At the r²SCAN level, Ca3Pt2Sr (Pmc2_1) shows a principal EFG component Vzz at the Sr site of 2.40 ×10²¹ V/m², an asymmetry parameter η of the Sr EFG tensor of 0.06, a Sr quadrupolar coupling magnitude of 17.7 MHz and a highest zero-field quadrupole resonance frequency of the Sr nuclei of 2.94 MHz.
According to r²SCAN, CaCoN3 (Pmma) has an average Bader volume of Ca of 12.8 Å³, an average Bader volume of Co of 13.7 Å³ and an average Bader volume of N of 14.3 Å³.